Calculated properties

amorphous InGaZnO4 (cooled at 3 K/ps), O atom (of a hydroxyl; neighbours Ga at 1.84 Å (which has 4 O), In at 2.12 Å (5 O); H at 1.004 Å; 1.0 Å from the defect) at interstitial H (charge +1; as a hydroxyl; nearest metals Ga at 2.4 Å, In at 2.6 Å, Zn at 2.7 Å, Zn at 2.7 Å and Ga at 2.9 Å) | HSE06 ΔSCF on r²SCAN geometries (remark: a learned potential made the glass; without the cell's charged background, about 0.2 eV higher per unit of positive charge) | core-electron binding energy shift ΔCEBE of O 1s from the O mean in the defect-free film 1.41 eV